Calculated properties

Task: estimate the PBEsol+DMFT result for monoclinic Pt-Co-Al compound PtCoAl (C2/m).
Answer: largest long-lived d-shell local moment in the paramagnetic state 1.090 μB, instantaneous d-shell moment (maximum over sites) 1.650 μB and quasiparticle mass enhancement 2.622

Task: estimate the r²SCAN result for orthorhombic Ta-Ru-Pt compound Ta2RuPt (Cmmm) (ε_[001] = -0.8%, uniaxial).
Answer: average DOS within approximately ±0.2 eV of the Fermi level 0.503 states/eV per atom, elastic strain energy 0.664 meV/atom and longitudinal stress in uniaxial tension (+) or compression (−) -1.595 GPa